DFT results

PET-OMat-S (machine-learned potential) gives germanium diselenide (I-42d, tetragonal) (under biaxial strain of +1.6% in the (001) plane) a volume of 30.4 Å3/atom. PBEsol gives NiCo$_{3}$Al$_{4}$ (P4/mmm, tetragonal) an electronic DOS in a window of about ±0.2 eV centered on the Fermi energy of 0.565 states/eV per atom, a G$_{VRH}$ of 90.13 GPa, a Young's modulus (Voigt–Reuss–Hill average) of 233.0 GPa, an elastic constant C$_{11}$ of 288.0 GPa, an elastic constant C$_{12}$ of 117.3 GPa and an elastic constant C$_{13}$ of 167.2 GPa.